{"formula": "monoclinic zirconium(IV) oxide", "sg": "P2₁/c, No. 14", "case": "vacancy–Al defect pair (V_{O}–Al_{Zr}), charge 0, spin 1/2, on the O site with 3 Zr at a mean 2.09 Å, about C1 symmetry, nucleus: O with 1 Al at 1.92 Å and 2 Zr at 2.04 to 2.07 Å, 3.7 Å from the atom with the most spin", "xc": "DD-PBE0 on HSE06 geometries", "remark": "the sign means little, as η is near 1", "C_Q(¹⁷O) [MHz]": 0.54}